First-principles data

According to LDA, Si₈Ge₃C₃Sn₂ (P3m1) (remark: doubtful: it includes the strain energy of another functional's geometry) has an enthalpy of mixing ΔH_mix from the P3m1 end members Si₄Ge₃Sn and Si₄C₃Sn of 160.3 meV atom⁻¹.